AsGaInSb (No. 160) / PBE / shear modulus (Hill average) 26.64 GPa / Young's modulus (Hill average) 67.08 GPa / elastic constant C11 86.65 GPa / elastic constant C12 29.21 GPa / elastic constant C13 22.98 GPa / elastic constant C33 94.19 GPa
Hg6S7Zn (No. 119), at 2 GPa / Stillinger-Weber (force field) / volume 24 Å³ per atom
CdSb2Si (No. 123), in the CuSiSb2 lattice / rSCAN (remark: doubtful) / mean Fermi velocity 10.89 10⁵ m/s
Al2RuFeO6 (R3) / r²SCAN / largest spin moment on one atom 3.972 μB
Al3N7Sc4 (No. 166) / MACE-MPA-0+D3(BJ) (machine-learned potential) / volume 10 Å³ per atom
rock-salt magnesium oxide, +3% uniaxial deformation along [111] / PBE / hole mass (harmonic mean over directions) 0.843 m_e / energy relative to the unstrained cell 8.427 meV/atom / uniaxial stress, positive in tension 9.597 GPa
scandium tantalate (ScTaO4) (No. 36), -1.5% uniaxial deformation along [010] / SevenNet-0 (machine-learned potential) / volume 13 Å³ per atom
CIn2S (No. 156) / MACE-MPA-0 (machine-learned potential) / shear modulus (Hill average) 18.24 GPa / Young's modulus (Hill average) 47.74 GPa / elastic constant C11 86.38 GPa / elastic constant C12 34.39 GPa / elastic constant C13 15.23 GPa / elastic constant C33 75.57 GPa
CdSiO3 (R32) / PBE / density 5.923 g/cm³ / mean distance to the nearest neighbour 1.913 Å / lattice constant a 5.297 Å / lattice constant c 13.05 Å / mean distance from the Si site to its 6 nearest neighbours 1.855 Å [expt.: CdSiO3 (orthorhombic): density = 4.93 g/cm³ (298 K)]
Pb3HgVP4 (P-43m), at 8 GPa / PBEsol (remark: doubtful) / density of states within about 0.2 eV of the Fermi level 0.507 states/eV per atom
PdPt2Ni (Pmmm), on the lattice of CoPt2Ni / revPBE / density of states within about 0.2 eV of the Fermi level 1.521 states/eV per atom / mean Fermi velocity 2.812 10⁵ m/s / spin polarisation near the Fermi level -24.01 % / largest spin moment on one atom 0.687 μB
Ba2Mn2OSb2 (No. 194), -0.5% uniaxial deformation along [0001] / PBE / net magnetic moment 1.4 μB per atom
CuO2Sn (No. 129) / PBEsol / density of states within about 0.2 eV of the Fermi level 0.336 states/eV per atom
Sn3Pb2Si (Cm), on the lattice of Sn3Ge2Si / r²SCAN / density of states within about 0.2 eV of the Fermi level 0.502 states/eV per atom
GeN4O2Si2Ti (No. 1), +1% uniaxial deformation along [010] / PBEsol / lattice constant a 5.061 Å / lattice constant b 5.545 Å / lattice constant c 5.495 Å / density 3.216 g/cm³ / mean distance to the nearest neighbour 1.713 Å / shortest distance from Ti to its first shell of neighbours 1.815 Å
Mn2S3Zn (No. 71), +4.5% uniaxial deformation along [001] / PBEsol (remark: not the ground state) / longest distance from S to its first shell of neighbours 2.544 Å / mean transverse strain -0.922 %